Calculated properties

| formula | system | theory | remark | activation barrier from the adsorbed reactant [eV] |
|---|---|---|---|---|
| Me-amd loss from adsorbed Rh(Me-amd)(CO)2 on Rh(111), giving adsorbed Rh(CO)2 and adsorbed Me-amd | Me-amd: N,N'-dimethylacetamidinate | optB88-vdW//rev-vdW-DF2 | the same calculation in rev-vdW-DF2 missed its lab check; a ligand is bound by another atom than usual | 0.26 |
| reaction Ir(cyclo[CH2CH2CHCHCH2CHCHCH])(Cp)* → Ir(Cp)* + cyclo[CH2CH2CHCHCH2CHCHCH]* on Ir(100) | - | r²SCAN+rVV10//rev-vdW-DF2 | the same calculation in rev-vdW-DF2 missed its lab check; an adsorbate's ring lies on the surface, and has nearly left its metal; a much lower path may exist; an earlier saddle may be higher | 1.69 |
| reaction Ru(dmbd)(CO)3* → Ru(dmbd)(CO)2* + CO* on Ru(0001) precovered with 10.1 H per nm² | 1.59 nm² cell, dmbd: 2,3-dimethylbutadiene | RPBE//rev-vdW-DF2 | a ligand is bound by another atom than usual; the search may have missed a lower arrangement of the layer; the top lies below the separated reactants or products | -0.16 |